Computed values

When Rh(acac)(CO)2 adsorbed on Rh(111) precovered with 7.6 O per nm² (1.57 nm² cell, acac: acetylacetonate) is calculated with rev-vdW-DF2 (remark: the layer rearranges into a higher form than its reference, and a lower one may exist; the search may have missed a lower arrangement of the layer), the shortest Rh(adsorbate)–Rh(surface) bond length is 2.53 Å, the closest C(ads)–Rh(surf) contact is 1.97 Å, the maximum C-C bond length within the adsorbate is 1.50 Å, the largest Rh-O bond length inside the adsorbate is 2.13 Å, the largest C-O bond length inside the adsorbate is 1.27 Å and the largest Rh-C bond length inside the adsorbate is 2.02 Å.